a mean-field microkinetic model on rev-vdW-DF2 (worse than guessing on published processes) gives Mo thermal ALD on Mo(110) with a CpMoH(CO)3–O₂–CH₃OH dosing sequence (doses: 10 Pa for 2 s then 100 Pa for 10 s then 100 Pa for 10 s, with 5 s purges) (remark: this model missed its lab check; the model has no sink for the precursor's carbon, so any that stays limits growth; saturation is unsure, as dense layers rebuild the surface; self-limited growth) a net Mo GPC at 200 °C of 0.99 atoms/nm², a net Mo GPC at 300 °C of 0.66 atoms/nm² and a net Mo GPC at 400 °C of 0.45 atoms/nm².

a mean-field microkinetic model on optB88-vdW//rev-vdW-DF2 (worse than guessing on published processes) predicts that thermally activated (plasma-free) ALD of Mo₃Si on Mo₃Si(110) with Si termination, exposures in the order MoI₄, SiH₄, H₂ (doses: 10 Pa for 2 s then 100 Pa for 10 s then 100 Pa for 10 s, with 5 s purges) (remark: this model missed its lab check; growth from the precursor alone may be false; some by-products' volatility is assumed; self-limited growth, off the film's composition; the amount may depend on the film's assumed reach) has a net Mo GPC at 200 °C of 16 atoms/nm² and a net Si GPC at 200 °C of 33 atoms/nm².